compound, space group, system, theory, remark, result
CO on fluorinated anatase TiO2(101) (5.2 terminal and 5.2 bridging F per nm²), -, associative (non-dissociative) adsorption at 0.86 nm⁻², rev-vdW-DF2//r2SCAN+rVV10, not checked against measurements, adsorption energy (negative if bound) -0.11 eV
Pca2_1 HfO2 (011) slab in vacuum (8 cation layers), -, "polar axis along c, 1 O per surface replaced by 2 Cl each, per 37 Å² cell", r2SCAN+rVV10, not checked against measurements; includes the effect of the field from its faces' net charge; it may have no barrier to the lower form; only metastable, "excess energy per surface area (mean of both faces, relative to the crystal and free HCl and H2O at 0 K) 1.056 J/m²; energy relative to the bulk monoclinic (P21/c) phase and free HCl and H2O at 0 K 350.8 meV per cation; energy above the lowest structure found for this film 12 meV per cation"
C, "Fd-3m, #227", "substitutional Ir dopant (IrC), ground-state structure at each charge state q", hybrid DFT (HSE06), -, "relaxation volume (charge +1, Fermi level at the valence band top) 13.1 Å³; relaxation volume (charge +1, Fermi level at the conduction band bottom) 14.0 Å³; slope of the formation energy with tensile biaxial strain in the (001) plane (charge +1, Fermi level at the valence band top) -677 meV/%; slope of the formation energy with tensile strain under uniaxial stress along [110] (charge +1, Fermi level at the valence band top) -335 meV/%"
(110) facet of CuI, -, "reaction Cu* + pyridine(g) → Cu(py)* (py = pyridine) at a top Cu atom (originally bonded to 3 I), 1.52 nm² surface cell", HSE06-D3(BJ)//r2SCAN+rVV10, not checked against measurements; includes a rearrangement of the surface, reaction energy of the ligand's uptake -1.01 eV
a shorted capacitor of tetragonal (P4mm) PbTiO3 (001) between SrO-ended SrRuO3(001) electrodes, -, "17 cation planes thick, ending in TiO2, at -1% biaxial strain, cubic perovskite SrRuO3 strained to fit the film, abrupt single-domain model", RPBE on r2SCAN+rVV10 geometries, "not checked against measurements; sensitive to spin; carriers spilled into the film in r2SCAN+rVV10, so barriers and fields reflect a pinned band edge, not the interface", out-of-plane electric field in the film (negative if it opposes the polarization) -4.7 MV/cm
Si DB backed by three Si atoms near the Si(001)/HfO2 interface, -, "0.6 Å into the Si from interface 1, the upper (001) face of Si against HfO2, total charge 0, reaction: Si-H → H in one of that atom's back bonds", DFT (r2SCAN), one path at one site in one model; the same calculation in HSE06 missed its lab check, forward barrier 1.41 eV; reverse barrier 0.09 eV; reaction energy (final less initial state) 1.32 eV
CH2C(CH2)CH2O(ads) → CH2C(CH2)CHO(ads) + H(ads) on the Ru(10-11) surface, -, -, rev-vdW-DF2, the saddle is mainly another motion than the bond's breaking, C-H distance in the transition state (breaking bond) 1.19 Å; magnitude of the transition state's imaginary frequency (rigid slab) 21 cm-1; net Bader charge on the adsorbate in the transition state -0.81 e; zero-point correction to the forward barrier -0.08 eV
the reaction CH3N(C)CH3* → CH3N(C)CH2* + H* on Cu(111), -, -, RPBE//rev-vdW-DF2, -, activation barrier from the adsorbed reactant 1.88 eV
adlayer of Me-amd on Ni/Si-terminated NiSi(010) (axes b < a < c), -, "1.73 nm² cell, Me-amd: N,N'-dimethylacetamidinate", rev-vdW-DF2, -, work function (2.3 per nm²) 2.22 eV; mean Bader charge per adsorbate (2.3 per nm²) -0.95 e; work function (2.9 per nm²) 2.28 eV; mean Bader charge per adsorbate (2.9 per nm²) -1.13 e; work function (3.5 per nm²) 1.75 eV; mean Bader charge per adsorbate (3.5 per nm²) -0.98 e
amorphous ternary oxide containing gallium and zinc in a mole ratio of 1 to 1, -, "11 O atoms (those within 4 Å of the defect) at an O vacancy holding one H (charge -1; as H on metal; the missing O was bonded to 3 Ga; nearest metals Ga at 1.8 Å, Ga at 1.9 Å, Ga at 2.3 Å, Zn at 3.1 Å and Zn at 3.2 Å)", DFT (r2SCAN), "not checked against measurements; a learned potential made the glass; metals trap two of the electrons, and in HSE06 such forms are almost never as stable as charge +1; without the cell's charged background, about 0.2 eV higher per unit of positive charge", mean initial-state O 1s binding-energy shift (relative to the same atoms without the defect) -0.21 eV
gaseous NbI5, -, 10 Pa in N2 diluent (100 Pa), ωB97M(2)//PBE0-D3(BJ), not checked against measurements, log10 of the equilibrium fraction of formula units that are monomers (100 °C) 0.0; log10 of the equilibrium fraction of formula units that are monomers (200 °C) 0.0; log10 of the equilibrium fraction of formula units that are monomers (300 °C) 0.0; log10 of the equilibrium fraction of formula units that are monomers (400 °C) 0.0
HfCl4 adsorbed on bare zinc-blende ZnS(110), -, associative (non-dissociative) adsorption at 0.82 nm⁻², r2SCAN+rVV10, -, net Bader charge on the adsorbate -0.03 e; vacuum level shift on adsorption 0.50 eV
polar orthorhombic (Pca21) Hf0.5Zr0.5O2 with Ca on 6.25% of the cation sites and compensating vacancies on 3.12% of the O sites, -, "(111) film at -2% biaxial strain, one quasi-random Hf15Zr15Ca2O62 cell, single domain, axis 1 the long one and 3 along the polarization as counted from fluorite", DFT (PBEsol), not checked against measurements, elastic constant C11 378 GPa; elastic constant C22 365 GPa; elastic constant C33 366 GPa; elastic constant C23 129 GPa; elastic constant C13 136 GPa; elastic constant C12 165 GPa
Ca5Pd6Ge6, "Im-3m, #229", relaxed using the r2SCAN functional, LAK, -, product ρλ of resistivity and mean free path (constant mean free path) 21.1 ×10⁻¹⁶ Ω m²
amorphous phase of In-Ga-Zn-O with 1:1:2 cation stoichiometry, -, "O atom (bonded to 2 Ga and 1 Zn at 1.84 to 2.01 Å), melt-quench model no. 4, without defects", DFT (r2SCAN), such values missed their lab check; a learned potential made the glass, quadrupole coupling C_Q of ¹⁷O 3.84 MHz; field-gradient asymmetry η 0.28
amorphous InGaZnO4 of low density (5.53 g/cm³), -, "O atom (bonded to 2 Ga and 1 Zn; 3.74 Å from the defect) at interstitial H (charge +1; as a hydroxyl; nearest metals Ga at 2.3 Å, Zn at 2.6 Å, Zn at 2.9 Å, Zn at 3.6 Å and Zn at 3.6 Å)", HSE06 on r2SCAN geometries, such values missed their lab check; a learned potential made the glass; includes a lasting rearrangement of the glass, quadrupole coupling C_Q of ¹⁷O 6.01 MHz
"aqueous conversion of [Zn(C4H5NO4)(H2O)3] (octahedral, singlet, ligand bound by 1 amine N and 2 carboxyl O) to [Zn(C4H5NO4)(H2O)4] (octahedral, singlet, ligand bound by 1 amine N and 1 carboxyl O)", -, "balanced by liquid water; ligand, in any protonation state: L-aspartate", r2SCAN-D4/SMD//B3LYP-D4 with no outer waters, not checked against measurements, standard Gibbs energy change at 25 °C 14.5 kJ/mol
hydrogen interstitial (H_i) in amorphous In-Ga oxide with In:Ga = 2:1, -, "sample #8, 180 atoms", r2SCAN + transition-state theory, a learned potential made the glass; not checked against measurements, ratio of the proton's diffusivity to the deuteron's (at 100 °C) 2.1; ratio of the proton's diffusivity to the deuteron's (at 200 °C) 1.9; ratio of the proton's diffusivity to the deuteron's (at 300 °C) 1.8; ratio of the proton's diffusivity to the deuteron's (at 400 °C) 1.7
"hydroxyl-terminated α-Al2O3(0001), 15.3 bridging OH per nm²", -, "reaction O-H* + HfBr4 → O-HfBr3* + HBr (first ligand exchange), 1.37 nm² surface cell", r2SCAN+rVV10, this method missed its lab check on barriers; a lower path may exist, activation barrier (from the adsorbed state) 1.54 eV; transition-state energy (relative to the separated reactants) -1.19 eV; reverse barrier (from the adsorbed products) 0.91 eV
formation of RhHClI(CO)2 from RhCl(CO)2 and HI by gas-phase oxidative addition, -, -, CCSD(T)//ωB97X-D3(BJ), "the same calculation in ωB97M-V missed its lab check on activation energies; its basis overbinds saddles with such heavy atoms, so the barrier is probably too low", "activation enthalpy at 298 K (from separated reactants, singlet path) -59.5 kJ/mol"
gaseous BrO2⁻, -, "singlet, anion of: bromine dioxide", ωB97X-D3(BJ), -, Hirshfeld charge on the Br atom 0.13 e; Hirshfeld charge on each O atom -0.56 e
gaseous MoH4, -, name: molybdenum tetrahydride, r2SCAN-D4//ωB97X-D3(BJ), not checked against measurements, vertical ionization energy 9.52 eV; adiabatic ionization energy (the cation is rearranged) 8.09 eV; vertical electron affinity 0.60 eV; adiabatic electron affinity 1.15 eV; anion vertical detachment energy 1.59 eV
Al(C2H5)3F* → Al(C2H5)2F* + C2H5* on Al-terminated Al3Ta(110), -, -, rev-vdW-DF2, this method missed its lab check, activation barrier from the adsorbed reactant 0.53 eV
amorphous phase of In-Ga-Zn-O with 5:1:3 cation stoichiometry, -, "O atom (neighbours Zn at 1.88 Å (which has 4 O), Ga at 1.90 Å (4 O), Zn at 1.96 Å (4 O), Zn at 2.04 Å (4 O)), melt-quench model no. 2, without defects", DFT (r2SCAN), not checked against measurements; a learned potential made the glass, initial-state O 1s binding-energy shift (relative to its element's mean in the defect-free film) 0.57 eV
the MnP-type NiSi(010) / about 5 Å of melt-quenched TiN / MnP-type NiSi(010) junction, -, "the lowest in energy of 3 small samples, listed from the bottom up, close-packed rows parallel", DFT (r2SCAN), this method missed its lab check; a learned potential made the glass; the film has reacted with the leads, rigid work of separation (at the weakest rigid cut) 3.25 J/m²; relaxed work of separation (at the weakest rigid cut) 1.92 J/m²; rigid work of separation (between the lower NiSi and the TiN) 3.33 J/m²; rigid work of separation (between the TiN and the upper NiSi) 3.25 J/m²
4H-SiC, -, "Si monovacancy (VSi), ground-state structure at each charge state q", hybrid DFT (HSE06), not checked against measurements, "change in formation energy at a hydrostatic volume change of -1.5% (charge -2, Fermi level at the valence band top) 71 meV; change in formation energy at a hydrostatic volume change of +1.5% (charge -2, Fermi level at the valence band top) -85 meV; change in formation energy at -2% biaxial strain in the (001) plane (charge -2, Fermi level at the valence band top) -160 meV; change in formation energy at +2% biaxial strain in the (001) plane (charge -2, Fermi level at the valence band top) -370 meV; change in formation energy at -1% strain under uniaxial stress along [100] in the most favourable orientation (charge -2, Fermi level at the valence band top) -127 meV; change in formation energy at +1% strain under uniaxial stress along [100] in the most favourable orientation (charge -2, Fermi level at the valence band top) -103 meV"
hydroxylated m-ZrO2(-111) with 4.5 bridging OH/nm², -, "reaction HfCpCl3 → Hf(C5H5)Cl2* + Cl* (HfCpCl3 = trichloro(cyclopentadienyl)hafnium), supercell area 1.33 nm², p_gas = 10 Pa", transition-state theory on HSE06-D3(BJ)//r2SCAN+rVV10, r2SCAN+rVV10 missed its lab check on sticking probabilities, log10 of the reverse rate constant in s⁻¹ (250 °C) 2.8
bare RuAl (110) substrate, -, "surface Al atom (bonded to 6 Ru and 3 Al, and to C and Ru of the adsorbate; level with the adsorbate-free surface's top heavy atom) beside intact adsorbed tricarbonyl(2,3-dimethylbutadiene)ruthenium, adsorbed at a surface density of 1.00 × 10¹⁴ per cm²", r2SCAN on r2SCAN+rVV10 geometries, "at best metastable, as a reacted form is lower", "Bader charge of Al (ground state) 1.93 e; Bader charge of Al (with the core hole, counting its charge) 0.55 e"
a single F adatom on Ag(111), -, -, transition-state theory on r2SCAN+rVV10, this method missed its lab check on barriers, rate per path of hopping in the easiest direction (25 °C) 2.1e+10 s⁻¹; rate per path of hopping in the easiest direction (100 °C) 5.8e+10 s⁻¹
gas-phase dissociation Al(NEtMe)2⁻ → Al(NEtMe) + NEtMe⁻, -, -, ωB97M-V//ωB97X-D3(BJ), not checked against measurements, dissociation energy at 0 K 2.53 eV
gas-phase negative ion formation via e⁻ + HONO → N(OH) + O⁻, -, parent molecule: nitrous acid, ωB97M-V//ωB97X-D3(BJ), not checked against measurements, thermochemical threshold energy at 0 K 4.02 eV
[VF2(OH)(H2O)3]+ in aqueous media, -, "octahedral, S = 1/2", B3LYP-D4/C-PCM with no outer waters, -, O-H bond length of the most positive H 0.974 Å; zero-point energy 245.0 kJ/mol; coordination number of V 6